{"compound": "bare Ni(111)", "system": "ordered monolayer of the phosphonic acid C11H25O4P (R-PO(OH)2 → RPO3H* + ½ H2, R = 11-hydroxyundecyl), 3.85 molecules per nm², 1 per cell", "method": "optB88-vdW on rev-vdW-DF2 geometries", "remark": "not checked against measurements; uncertain by about 0.2 μB", "m_spin(coated FM slab) − m_spin(uncoated FM slab) [μB per molecule]": 0.2}
{"compound": "bare Co(0001)", "system": "ordered monolayer of the carboxylic acid C19H38O2 (R-COOH → RCOO* + ½ H2, R = octadecyl), 5.44 molecules per nm², 2 per cell", "method": "r²SCAN+rVV10 on rev-vdW-DF2 geometries", "remark": "not checked against measurements; uncertain by about 0.2 μB", "m_spin(coated FM slab) − m_spin(uncoated FM slab) [μB per molecule]": 0.2}